A (1 0 1) slab of chalcopyrite NaPN2 was studied in r2SCAN (remark: may be polar), where its surface energy γ equals 1.87 J/m2.
A (0 1 1) slab of ReIr [Pmma] was studied in r2SCAN, where its surface energy γ equals 3.45 J/m2.
Within r²SCAN+rVV10, a (2 1 0) slab of rock-salt VN [Fm-3m] is found to have a surface energy γ of 2.00 J/m2.
Within r2SCAN, a (0 0 1) slab of BaRu2B2 [I4/mmm] is found to have a surface energy γ of 0.77 J/m2.
Within r2SCAN, a (11-20) slab of WOsB4 [P-6m2] is found to have a surface energy γ of 3.28 J/m2.
Within r2SCAN, a (2 1 1) slab of IrBe [Pm-3m] is found to have a surface energy γ of 3.03 J/m2.
The (0001) surface of CsPt2Pb [P63/mmc] (another cut) was studied in r²SCAN+rVV10, where its surface energy γ equals 0.56 J/m2.
Within r2SCAN, the (112) surface of Y2Ir2Cd [Immm] is found to have a surface energy γ of 1.22 J/m2.
A (1 1 0) slab of CsCl-type LiPd [Pm-3m] was studied in r2SCAN, where its surface energy γ equals 1.10 J/m2.
A (1 0 0) slab of sodalite-type Mg4P6N12S was studied in r2SCAN, where its surface energy γ equals 2.08 J/m2.
A (0001) slab of NbAsS2 [R-3m] was studied in r²SCAN+rVV10, where its surface energy γ equals 0.19 J/m2.
Within r²SCAN+rVV10, a (1 1 0) slab of AcIn [Pm-3m] is found to have a surface energy γ of 0.87 J/m2.